Simulation summary

Task: estimate the r2SCAN+U result for Sc₂V₃O₈ (P1̄, #2).
Answer: magnetic moment 0.00 μB/atom

Task: estimate the r²SCAN result for LaIr₂O₆ (P3̄1m, #162).
Answer: magnetic moment 0.00 μB/atom

Task: estimate the r2SCAN+U result for Cs₂MnV₂O₆Cl₂ (Cmm2, #35).
Answer: magnetic moment 0.00 μB/atom

Task: estimate the r²SCAN result for Ca₂CuO₂Cl₂ (I4/mmm, #139).
Answer: magnetic moment 0.00 μB/atom

Task: estimate the r²SCAN result for HfTi₂Sb (Cmcm, #63).
Answer: magnetic moment 0.00 μB/atom

Q: What does r2SCAN+U give for CuNiF6 (R-3)?
A: The magnetic moment is 0.12 μB/atom.

Q: What does r2SCAN+U give for Ge₂V₂O₇ (C2/c, #15)?
A: The magnetic moment is 0.00 μB/atom.

Task: estimate the r2SCAN+U result for La₂NiPdO₆ (R3̄, #148).
Answer: magnetic moment 0.00 μB/atom